Simulation summary

Calculations on Ta2Nb3N5 (C2/m) with DFT (r2SCAN) yield an average volume per atom of 11 Å3/atom.
Calculations on Ru2Co2PdSi10 (R3m) with MACE-MPA-0 (machine-learned potential) yield a formation energy from the elements of -0.3 eV atom⁻¹.
Calculations on Cu2SbBr (P3m1) (at 1 GPa) with PBE+D3(BJ) yield a DOS within ~0.4 eV of E_F of 0.399 states/eV per atom.
Calculations on CSiO4 (I4_1md) (-2.4% [110] uniaxial strain) with mBJ yield a directional harmonic mean hole mass ⟨1/m_h*⟩⁻¹ of 2.422 m₀.
With rev-vdW-DF2, we obtain for NbSSe (P6_3mc) (at 1 GPa) a DOS within ~0.2 eV of E_F of 0.955 states/eV per atom.
With MEAM (force field), we obtain for hexagonal close-packed Mg a lowest optical phonon frequency at Γ (imaginary shown as negative) of 139.1 cm^-1.
With RPBE, we obtain for Li9Pb4 (P63/mmc) (remark: doubtful: it includes the strain energy of another functional's geometry) a formation energy from the elements of -0.3 eV atom⁻¹.
Calculations on Si8CGe7 (Amm2) (-2% [100] uniaxial strain) with DFT (r2SCAN) yield a DOS within ~0.4 eV of E_F of 0.044 states/eV per atom, an E(ε) − E(0) of 4.216 meV/atom and a σ (uniaxial, tension positive) of -3.422 GPa.
With PET-OMat-S+D3(BJ) (machine-learned potential), we obtain for SnSiO4 (Cmmm) an average volume per atom of 10 Å3/atom.
Calculations on Ge2Bi2Te5 (Cm) with SevenNet-0 (machine-learned potential) yield a lowest optical phonon frequency at Γ (imaginary shown as negative) of -63.49 cm^-1.
With hybrid DFT (HSE06), we obtain for a sheet of Bi3SbTe6 (-3% biaxial strain in its plane) a calculated band gap of 1.4 eV.
With DFT (r2SCAN), we obtain for Ga2ScIn3N6 (C2) an electron effective mass m* of 0.15 m₀.
Calculations on Co2Li11 (I-43m) with DFT (PBEsol) (remark: not the ground state) yield a magnetization M of 0.1 Bohr magnetons per atom.
Calculations on In5AlP2As4 (Cm) with PET-OMAD-S+D3(BJ) (machine-learned potential) yield a formation energy from the elements of -0.2 eV atom⁻¹.
With DFT (PBEsol), we obtain for a nanosheet of TiGeS2Se2 (remark: doubtful) a DOS within ~0.2 eV of E_F of 0.186 states/eV per atom.
Calculations on BaAg2O2 (I4_1/amd) (in the SrAg2O2 lattice) with DFT (PBEsol) yield a directional harmonic mean hole mass ⟨1/m_h*⟩⁻¹ of 0.466 m₀.
With DFT (PBE), we obtain for MoB4 (Immm) (ε_biax = +2% in the (001) plane) a DOS within ~0.2 eV of E_F of 0.101 states/eV per atom, an E(ε) − E(0) of 12.75 meV/atom and a mean biaxial stress (tension positive) of 11.04 GPa.
With DFT (PBEsol), we obtain for BaSrZr2O6 (P4/mmm) a unit-cell edge length a of 4.162 Å, a c of 8.323 Å, a ρ of 5.798 g/cm^3 and a ⟨d_NN⟩ of 2.244 Å.
With DFT (PBEsol), we obtain for MgPtTiO4 (Imma) (+2% [001] uniaxial strain) a largest Mg–ligand distance in the first coordination shell of 2.080 Å and a mean lateral strain ε_lat of -0.661 %.
With DFT (PBEsol), we obtain for C15 ZrFe2 (Fd-3m) a formation energy from the elements of -0.3 eV atom⁻¹. In the lab, it shows a formation enthalpy of -75 kJ/mol.
With DFT (PBE), we obtain for MgGeO3 ilmenite a Voigt–Reuss–Hill shear modulus of 92.21 GPa, a VRH Young's modulus of 232.9 GPa, an elastic tensor component C11 of 333.9 GPa, an elastic tensor component C12 of 127.5 GPa and an elastic tensor component C13 of 73.13 GPa.
Calculations on Pb5Se3Te2 (C2/m) with DFT (PBEsol) yield a distance from selenium to the closest atom in its first coordination shell of 3.038 Å and a largest Se–ligand distance in the first coordination shell of 3.101 Å.
With PET-OMat-S (machine-learned potential), we obtain for Cd5Se4Te (C2/m) a Voigt–Reuss–Hill shear modulus of 26.11 GPa and a VRH Young's modulus of 67.22 GPa.
Calculations on HfTiS4 (P-3m1) (-2% biaxial strain in the (0001) plane) with r²SCAN+D3(BJ) yield a lowest optical phonon frequency at Γ (imaginary shown as negative) of 31.41 cm^-1.